First-principles data

When W on Al's site in Ni2Al3 in P-3m1 (the lowest of the inequivalent sites, rich limits set by the pure elements or spontaneous vacancies, ignoring other compounds) is calculated with optB86b-vdW on r²SCAN geometries (remark: not checked against measurements), the defect formation energy of dissolved W, Ni-rich chemical potentials, bulk W reference is 1.50 eV and the defect formation energy of dissolved W, Al-rich chemical potentials, bulk W reference is 2.53 eV.
When the reaction O-H* + O-ZnCl* → (O)2Zn* + HCl (later ligand exchange; following O-H* + ZnCl2 → O-ZnCl* + HCl; the grafted Zn is bonded to one O and one OH of the surface) on amorphous SiO2 with 4.1×10¹⁴ OH/cm² (1.45 nm² cell) is calculated with r²SCAN+rVV10 (remark: one patch of a glass that a learned potential made; the saddle may be that of another motion), the ΔE_ZPE of activation is -0.10 eV.
When interstitial Mo in tetragonal PbTiO3 in P4mm is calculated with r2SCAN, the shortest Mo–O bond length, q = +1 is 2.06 angstrom and the shortest Mo–O bond length, q = 0 is 2.06 angstrom.
We ran r2SCAN on a Zn atom (bonded to 4 O; 3.91 Å from the defect) at an O vacancy (charge 0; the missing O was bonded to 1 In and 2 Zn; nearest metals Zn at 1.9 Å, Zn at 2.0 Å, Ga at 2.7 Å, In at 2.7 Å and Zn at 3.5 Å) in amorphous multicomponent oxide with In, Ga and Zn cations in a mole ratio of 1:1:2 (remark: not checked against measurements; a learned potential made the glass; with the core hole its sign may differ) and found that its initial-state Zn 1s core-level shift (CLS) from the mean Zn binding energy in the defect-free film is 0.23 eV and its defect-induced initial-state shift in the Zn 1s binding energy of the same atom is 0.00 eV.